Calculated properties

Crystal  Symmetry  Case  Theory  Result
hexagonal SrPdCu$_{4}$  P$\bar{6}$m2  -  hybrid DFT (HSE06)  volume 16.8 Å³/atom
trigonal ordered Mg$_{0.25}$Cd$_{0.75}$S  P3m1  +1.5% uniaxial strain along [0001]  DFT-PBEsol  lowest optical phonon at the zone centre (negative if imaginary) 35.11 cm⁻¹; mean electronic relative permittivity 5.620; long-wavelength refractive index (mean over directions) 2.371